DFT results

Task: estimate the r2SCAN meta-GGA result for barium cadmium scandium fluoride (BaCdScF7) (Cmcm, orthorhombic).
Answer: m_e* along a 0.65 m_e, m_e* along c 0.68 m_e and electron effective mass along b 0.91 m_e

Q: What does r2SCAN+rVV10 give for lanthanum silver telluride (LaAgTe2) (Amm2, orthorhombic)?
A: The electron effective mass along b is 0.18 m_e, the m_e* along a is 0.47 m_e and the m_e* along c is 0.92 m_e.

Q: What does r2SCAN meta-GGA give for KO8P2Sb (R-3, rhombohedral)?
A: The in-plane (ab) electron effective mass is 0.91 m_e and the m_e* along c is 1.5 m_e.

Q: What does r2SCAN meta-GGA give for thallium lanthanum sulfide (TlLa5S8) (I-4, tetragonal)?
A: The in-plane (ab) electron effective mass is 1.1 m_e and the m_e* along c is 1.3 m_e.

Task: estimate the r2SCAN+rVV10 result for Ga2STe2 (Cc, monoclinic).
Answer: electron effective mass along b 0.21 m_e, m_e* along a 0.25 m_e and effective electron mass along c* 1.4 m_e

Task: estimate the r2SCAN meta-GGA result for Sr2EuPaO6 (C2/m).
Answer: electron m* at 14° relative to [10−1] 8.0 m_e, electron effective mass along b 12 m_e and electron m* at 21° relative to [101] 27 m_e

Q: What does r2SCAN meta-GGA give for Ge4Lu6O17 (P2/c, monoclinic)?
A: The m_n* at 15° to the bc-plane normal is 0.41 m_e, the electron effective mass along b is 0.42 m_e and the conduction-band effective mass at 15° from the c axis is 0.46 m_e.

Task: estimate the r2SCAN meta-GGA result for ClF4Fr (C2/c, monoclinic).
Answer: electron effective mass at 5° from the a axis 5.0 m_e, electron effective mass along b 9.9 m_e and electron effective mass m_e* at 5° from the (001) normal 17 m_e